Simulation summary

MoRbPO₅Cl(100) surface (P4/nmm) (9.7 Å slab) was studied in DFT-LDA (remark: doubtful: it includes the strain energy of another functional's geometry), where its specific surface energy equals 0.67 J/m².

Within HSE06 hybrid DFT, Fe₂B(100) surface (I4/mcm) (5.0 Å slab) (remark: doubtful: it includes the strain energy of another functional's geometry) is found to have a specific surface energy of 3.00 J/m².

Within r2SCAN meta-GGA, TlK₂PO₄(100) surface (Imm2) (5.7 Å slab) is found to have a specific surface energy of 0.36 J/m².

Within HISS, the (010) surface of K3Na2I5 (Immm) (13.7 Å film) (remark: doubtful: it includes the strain energy of another functional's geometry) is found to have a specific surface energy of 0.08 J/m².

Within WC, the (11-20) surface of ScO (R-3m) (6.6 Å film) (remark: doubtful: it includes the strain energy of another functional's geometry) is found to have a specific surface energy of 1.22 J/m².

AlAsO₄(100) surface (Cmmm) (12.0 Å slab) was studied in r2SCAN+rVV10, where its specific surface energy equals 2.79 J/m².

PtCo₂Ir(100) surface (P4/nmm) (7.4 Å slab) was studied in MACE-MPA-0 (machine-learned potential), where its specific surface energy equals 2.32 J/m².

Zn₄HgSeTe₄(11-20) surface (R3m) (8.6 Å slab) was studied in TM (remark: doubtful: it includes the strain energy of another functional's geometry), where its specific surface energy equals 0.26 J/m².

Within MS-B86bl, GaNi₂La(11-20) surface (R-3m) (12.4 Å slab) (remark: doubtful: it includes the strain energy of another functional's geometry) is found to have a specific surface energy of 1.32 J/m².

The (010) surface of Sc2RhGeSi (C2/m) (8.0 Å film) was studied in r2SCAN meta-GGA, where its specific surface energy equals 2.01 J/m².

Within DFT-LDA, HgRb₂GeSe₄(001) surface (I-42m) (10.4 Å slab) (remark: doubtful: it includes the strain energy of another functional's geometry) is found to have a specific surface energy of 0.70 J/m².

Within r2SCAN meta-GGA, Ag₄Au₃(100) surface (C2/m) (12.3 Å slab) is found to have a specific surface energy of 1.04 J/m².

The (10-11) surface of IrRh2In4 (R-3m) (3.8 Å film) was studied in r2SCAN+SOC (remark: doubtful: it includes the strain energy of another functional's geometry), where its specific surface energy equals 1.26 J/m².

Within HSE12s, the (10-10) surface of Zr2V3Ir (P63/mmc) (4.4 Å film) (remark: doubtful: it includes the strain energy of another functional's geometry) is found to have a specific surface energy of 2.31 J/m².

Within SOGGA, AlHf₂N(11-20) surface (R-3m) (6.3 Å slab) (remark: doubtful: it includes the strain energy of another functional's geometry) is found to have a specific surface energy of 2.26 J/m².

The (110) surface of CaMgYZn (F-43m) (7.8 Å film) was studied in r2SCAN meta-GGA, where its specific surface energy equals 0.85 J/m².